{"compound": "Zn₂PBr", "space_group": "R3m, no. 160", "system": "sheet, 2-layer", "method": "PBE+rVV10L", "EA [eV]": 4.06}
{"compound": "(311) calcium dichloride surface", "space_group": "Fm3̄m, no. 225", "system": "10.0 Å thin film", "method": "HSE06@PBE", "EA [eV]": 2.35}
{"compound": "gallium monoarsenide", "system": "(110) film, ~10 Å thick", "method": "r2SCAN", "EA [eV]": 4.08}
{"compound": "α-gallium monotelluride", "system": "sheet, layer number N = 1", "method": "PBE+D3(BJ)", "EA [eV]": 3.53}
{"compound": "galena (PbS)", "space_group": "Fm-3m", "system": "(001) surface, 11.8 Å film", "measured": "PbS (Fm-3m): electron affinity 4.6 eV (300 K)", "method": "PBEsol", "EA [eV]": 3.32}
{"compound": "mercury gallium aluminum oxide HgGaAlO₄", "space_group": "R3m, no. 160", "system": "(112̄0) surface plane, 4.7 Å thin film", "method": "PBEsol", "EA [eV]": 4.99}
{"compound": "(112̄0) InAlAsSb surface", "space_group": "P3m1, no. 156", "system": "10.8 Å thin film", "method": "HSEsol", "EA [eV]": 3.87}
{"compound": "SnSiO4", "space_group": "Cmmm", "system": "(010) surface, 13.0 Å film", "method": "PBEsol+D3(BJ)", "EA [eV]": 5.98}
{"compound": "MgTe", "system": "(10-10) film, about 7 Å thick, with S for the outermost Te", "method": "r2SCAN", "EA [eV]": 3.57}
{"compound": "(001) diamond cubic elemental silicon surface", "system": "10.9 Å thick hydrogen-passivated film", "method": "PBE", "EA [eV]": 3.83}
{"compound": "Na2S", "space_group": "Fm-3m", "system": "(110) surface, 20.3 Å film", "method": "PBE", "EA [eV]": 2.20}
{"compound": "SnGeO₄", "system": "(100) film, ~10 Å thick ({110} of the parent tetragonal lattice)", "method": "LDA", "EA [eV]": 7.45}